DFT results

Formula; System; Method; Isotropic ¹¹B hyperfine coupling a [MHz]; Axial ¹¹B hyperfine coupling b (A∥ = a + 2b) [MHz]; Quadrupole coupling eQVzz/h of ¹¹B [MHz]; Net spin on the atom (in its Voronoi cell) [electrons]
h-boron nitride; N–O complex (N_B–O_N), at the measured lattice, charge 0, spin 1/2, about Cs symmetry, nucleus: B with 3 N at 1.46 to 1.48 Å, 2.49 Å from the atom with the most spin, mean of 2 alike; PBEsol on HSE06 geometries; 12.0; 3.26; 3.10; 0.047